Computed values

Compound; Symmetry; Method; Bulk elastic modulus [GPa]
Mn2Co3Pt7; P-3m1; DFT (r2SCAN); 197
Ca3Mg21Mn4O32; Cmmm; r2SCAN+U; 145